{"compound": "c-Si", "system": "complex of the Si self-interstitial and a substitutional Bi impurity, ground-state configuration in each charge state", "method": "DD-r2SCAN", "relaxation volume for q = +1, EF at the VBM [Å^3]": 25.8, "relaxation volume for q = +1, EF at the CBM [Å^3]": 23.1, "(dE_f/dε_∥)_min over orientations, (001) biaxial strain, tension positive, q = +1, EF = E_VBM [meV/%]": -202, "upper bound over defect orientations of the formation energy change per unit tensile biaxial strain in the (001) plane, charge +1, Fermi level at VBM [meV/%]": -202, "minimum ∂E_form/∂ε over orientations, uniaxial tension along [110] with lateral relaxation, charge state +1, Fermi level at Ev [meV/%]": -127, "max. dE_f/dε over orientations (uniaxial stress ∥ [110], tensile ε > 0, q = +1, EF = E_VBM) [meV/%]": -62}
{"compound": "amorphous In-Ga-Zn oxide (In:Ga:Zn = 1:3:6)", "system": "O atom (bonded to 1 In and 3 Zn; 2.82 Å from the defect) at an O vacancy holding two H (charge 0; as two H on metals; the missing O was bonded to 4 Zn; nearest metals Zn at 1.8 Å, Zn at 2.1 Å, Zn at 2.4 Å, Zn at 2.8 Å and Ga at 3.4 Å)", "method": "LAK on r2SCAN geometries", "remark": "such values missed their lab check; a learned potential made the glass; the sign means little, as η is near 1", "¹⁷O NMR quadrupolar coupling parameter C_Q [MHz]": -1.25}